Calculated properties

With PBEsol, we obtain for Cu₂CdSiSSe₃ (space group Cm) (+1.6% axial strain along [100] at fixed cross-section) (remark: without LO-TO splitting) a highest Γ-point phonon frequency of 443 cm-1.
Calculations on In₂Al₂P₃As (space group P4̄m2) (+1.5% strain applied along the [110] axis) with PBEsol (remark: without LO-TO splitting) yield a highest Γ-point phonon frequency of 408 cm-1.